DFT results

| formula | symmetry | system | functional | remark | result |
|---|---|---|---|---|---|
| beta-Si3N4 | #176 | vanadium-for-Si substitution, charge 0, spin 1/2, about Cs symmetry, nucleus: N with 2 Si at 1.71 to 1.72 Å and 1 V at 1.84 Å, 1.84 Å from the atom with the most spin, mean of 3 alike | DD-PBE0 on HSE06 geometries | - | a_iso(¹⁴N) -6.44 MHz; ¹⁴N dipolar HFCC A_dip (A∥ = A_iso + 2A_dip) -1.32 MHz; e²Qq/h (¹⁴N) 0.85 MHz; spin-up minus spin-down electron count in the atom's Voronoi cell -0.012 electrons |
| amorphous multicomponent oxide with In, Ga and Zn cations in a mole ratio of 2:1:3 | - | O atom (neighbours Zn at 1.83 Å (which has 4 O), Zn at 1.87 Å (4 O), In at 2.08 Å (5 O)), defect-free, quenched sample 7, 1 eV broadening, energy scale calibrated to ZnO's measured peak | LAK with a full core hole on r2SCAN geometries | not checked against measurements; a learned potential made the glass | O K-edge absorption intensity at the top of peak 1 of 4 (as a cross section) 0.84 Mb; O K-edge XANES peak height (absolute cross section, 2nd of 4 peaks) 0.81 Mb; absolute height of the 3rd of 4 oxygen K-edge absorption peaks 0.59 Mb; photoabsorption cross-section σ at O K-edge peak 4 of 4 0.45 Mb |